- In6GaAs7 [I-4m2]: r2SCAN+D3(BJ) computed max. energy gap near EF 0.203 eV, computed highest occupied to lowest unoccupied eigenvalue gap 0.203 eV
- kagome-staircase nickel orthovanadate, Ga_V, 1 out of 4: vdW-DF-cx total spin moment per cell 10 μB, largest local spin magnetic moment μ_spin 1.456 μB
- palladium monotelluride (PdTe) [R-3m, No. 166], H_i^{×}, simulation box of 28 atoms: r2SCAN+rVV10 largest host-atom relaxation distance 0.822 Å
- Hf2Zr2PtAu3 [I4mm]: PBEsol N(E) within ~0.4 eV of EF 0.574 states/eV per atom, modulus of rigidity (Hill average) 67.76 GPa, E_Hill 177.3 GPa, highest phonon frequency at q = 0 for the cell used in the calculation 206.8 cm-1, enthalpy of mixing ΔH_mix from the P4mm end members HfZrAu2 and HfZrPt2 -4.204 meV/atom, Poisson's ratio νH in the Hill approximation 0.308
- ordered In0.25Al0.75N (11-20) surface [R3m, No. 160], film 8.0 angstroms in thickness: LDA E_vac − E_CBM 4.24 eV
- BaNiPtP3 [P21/c, No. 14]: PBEsol computed E_gap 0.00 eV
- CaY2Au2ZnIn3 [Imm2, No. 44]: r2SCAN calculated density 8.285 g/cm³, mean NN distance 2.908 Å, cell parameter a 7.958 Å, cell parameter along the b axis 13.36 Å, lattice constant c 7.702 Å, average distance d_avg from Zn to the 9 nearest atoms 2.903 Å
- Fe2Co3Ge (10-10) surface [P-3m1, No. 164], film 3.4 angstroms in thickness: PBEsol+SOC magnetization M 1.69 μB/atom
- osmium disilicide (OsSi2) [Cmce, No. 64], Ru_Os (site 2 of 2), 1 out of 8: rVV10 computed max. energy gap near EF 0.661 eV, computed highest occupied to lowest unoccupied eigenvalue gap 0.661 eV [measured: undoped OsSi2 (orthorhombic, Cmce): band gap = 1.4 eV]
- NbVO5 (010) surface [P21/m, No. 11], film 5.5 angstroms in thickness: PBEsol ionization potential 7.13 eV
- Sb3TeSe [P2/m]: SG4 volume per atom 28.0 Å3/atom
- Zr2TiGeO8 [Cmm2]: DD-RSH-CAM computed max. energy gap near EF 4.851 eV, computed highest occupied to lowest unoccupied eigenvalue gap 4.851 eV
- NbCoAs [Pnma, No. 62]: HSE06 computed E_gap 0.00 eV
- Tl3SeF (010) surface [P21/m, No. 11], film 6.3 angstroms in thickness: PBEsol E_vac − E_CBM 3.45 eV
- Ti2TaSb [P42/mmc, No. 131]: HSE03 N(E) within ~0.4 eV of EF 1.097 states/eV per atom
- BaCoGa6 [P4/mmm, No. 123], Zn_Ga (next to 5 Ga), 16.7% Zn-doped: HISS N(E) within ~0.4 eV of EF 0.361 states/eV per atom
- MgZrRhIn [F-43m, No. 216], Ta_Zr, 1 out of 16: r2SCAN cell parameter a 6.595 Å, average distance from the dopant site to its 8 nearest neighbors 2.762 Å, volumetric strain based on volume per atom -0.224 %
- Mg4PdAl [I422]: LDA computed E_gap 0.00 eV
- Cd6Se5Te [Pmm2], neutral Te interstitial, 24-atom cell, from the pure elements: LDA (remark: doubtful: it includes the strain energy of another functional's geometry) formation energy E_f 1.51 eV
- TaSiC2 [R3m, No. 160], Vac_C^{×} (site 3 of 8), simulation box of 48 atoms: r2SCAN mean outward NN displacement Δr around the defect 0.273 Å, largest host-atom relaxation distance 0.588 Å
- Sc2ZrCo3 [P4/mmm], (110) surface, 8.8 Å film: r2SCAN+rVV10 WF 4.17 eV
- Ti4C2AsP [P-6m2, No. 187], Vac_Ti^{×} (site 2 of 2), simulation box of 32 atoms: r2SCAN mean outward NN displacement Δr around the defect 0.119 Å, largest host-atom relaxation distance 0.119 Å
- YAu4Zn3 (10-10) surface [R-3m, No. 166], film 3.8 angstroms in thickness: HSE06 WF 4.21 eV
- germanium(IV) sulfide (GeS2) [Pc, No. 7]: HSE06 computed max. energy gap near EF 3.558 eV, computed highest occupied to lowest unoccupied eigenvalue gap 3.558 eV [measured: GeS2 (amorphous, glass): optical gap = 3.2 eV (approximate)]